Computed values

When the band of the Si-O stretch of O bonded to Si and Sn (mixed with the Sn-O stretch of O bonded to Si and Sn; one mode per cell) at the reacting site before the step Sn-O-H* + HfCl4 → Sn-O-HfCl3* + HCl (earlier: SnCl4 binds at O-H and loses Cl as HCl, then H2O replaces the grafted group's Cl with OH, releasing HCl (three times)) on α-cristobalite SiO2(101) surface with 4.9 single silanol groups per nm² (simulation cell of 1.6 nm²) is calculated with GGA-PBEsol (remark: not checked against measurements; rough, from few k-points), the total in-plane IR intensity per cell (both components added) is 35 km/mol.

We ran GGA-PBEsol on the band of the wag of NH2 bonded to two Si (mixed with the twist of NH2 bonded to two Si; one mode per cell) at the reacting site before the step N-MoCl4* + NH3 → N-MoCl3(NH2)* + HCl (earlier: MoCl5 binds at N-H and loses Cl as HCl; one surface proton had also moved) on β-Si3N4(0001) with 6.0 NH2/nm² and 6.0 NH/nm² (simulation cell of 1.5 nm²) (remark: not checked against measurements) and found that its I_IR per cell (E ⊥ surface) is 12 km/mol.

When the band of the symmetric Hf-O stretch of O bonded to two Hf and Mo (mixed with the antisymmetric Mo-F stretch of F bonded to Hf and Mo; Hf-O stretch of OH bonded to two Hf; one mode per cell) at the reacting site before the step O-MoF5* + H2O → O-MoF4(OH)* + HF (earlier: MoF6 binds at O-H and loses F as HF) on hydroxyl-terminated monoclinic HfO2(-111) with 2.3 terminal and 2.3 bridged OH per nm² (simulation cell of 1.3 nm²) is calculated with rev-vdW-DF2 (remark: not checked against measurements; other bonds also changed, which the equation doesn't show; less sure, as it couples to atoms that were held), the I_IR per cell (E ⊥ surface) is 0.2 km/mol.

We ran r²SCAN+rVV10 on the band of the antisymmetric C-H stretch of CH3 bonded to Al and Ru (one mode per cell) at the reacting site after the step AlMe3 → AlMe2* + Me* on Ru(0001) surface with a (2×2) overlayer of O in hcp hollows at 0.25 ML coverage (simulation cell of 1.0 nm²) (remark: not checked against measurements; the product may have lower forms) and found that its I_IR per cell (E ⊥ surface) is 0.0 km/mol.

When the band of the bend of SiH bonded to three Si (8 modes per cell) beside the reacting site before the step GeCl4(g) → GeCl3* + Cl* (at two bonded surface atoms (bare Si and bare Si)) on otherwise hydrogen-terminated Si(110) surface (simulation cell of 1.3 nm²) is calculated with rev-vdW-DF2 (remark: not checked against measurements), the I_IR per cell (E ⊥ surface) is 4.8 km/mol.